First-principles data

* cyclo[CH2CH2CH2CH2CH2] adsorbed on Ni(111): rev-vdW-DF2 adsorption-induced change in zero-point energy -0.05 eV, total net Bader charge summed over the adsorbate atoms -0.02 e, ΔΦ (after minus before adsorption) at one adsorbate per 0.85 nm² -0.58 eV, highest unscaled harmonic adsorbate frequency ω_max 2992 cm-1
* HCN adsorbed on Ni/Si-terminated NiSi(010) (axes b < a < c): rev-vdW-DF2 adsorption-induced change in zero-point energy 0.08 eV, total net Bader charge summed over the adsorbate atoms -1.35 e, ΔΦ (after minus before adsorption) at one adsorbate per 1.16 nm² -0.03 eV, highest unscaled harmonic adsorbate frequency ω_max 2927 cm-1
* CH3CH2CHCH2/Ir(211): rev-vdW-DF2 adsorption-induced change in zero-point energy -0.03 eV, total net Bader charge summed over the adsorbate atoms -0.08 e, ΔΦ (after minus before adsorption) at one adsorbate per 1.09 nm² -0.64 eV, highest unscaled harmonic adsorbate frequency ω_max 3016 cm-1
* WO2F2 on tetragonal WSi2(112) with Si termination: rev-vdW-DF2 adsorption-induced change in zero-point energy 0.03 eV, total net Bader charge summed over the adsorbate atoms -1.86 e, ΔΦ (after minus before adsorption) at one adsorbate per 1.24 nm² 0.51 eV, highest unscaled harmonic adsorbate frequency ω_max 651 cm-1
* Al(C2H5)F2 adsorbed on Al/Ni-terminated NiAl(110): rev-vdW-DF2 adsorption-induced change in zero-point energy 0.01 eV, total net Bader charge summed over the adsorbate atoms -0.36 e, ΔΦ (after minus before adsorption) at one adsorbate per 0.94 nm² -0.15 eV, highest unscaled harmonic adsorbate frequency ω_max 2982 cm-1
* Al(CH3)ClF adsorbed on Al-terminated γ-TiAl(110): rev-vdW-DF2 adsorption-induced change in zero-point energy 0 eV, total net Bader charge summed over the adsorbate atoms -1.03 e, ΔΦ (after minus before adsorption) at one adsorbate per 1.37 nm² 0.32 eV, highest unscaled harmonic adsorbate frequency ω_max 2999 cm-1
* HF/Rh(111): rev-vdW-DF2 adsorption-induced change in zero-point energy 0.01 eV, total net Bader charge summed over the adsorbate atoms -0.09 e, ΔΦ (after minus before adsorption) at one adsorbate per 1.01 nm² 0.62 eV, highest unscaled harmonic adsorbate frequency ω_max 3511 cm-1
* atomic Cl adsorbed on N-terminated ε-TaN(10-11): rev-vdW-DF2 adsorption-induced change in zero-point energy 0.03 eV, total net Bader charge summed over the adsorbate atoms -0.64 e, ΔΦ (after minus before adsorption) at one adsorbate per 1.12 nm² 0.18 eV, highest unscaled harmonic adsorbate frequency ω_max 263 cm-1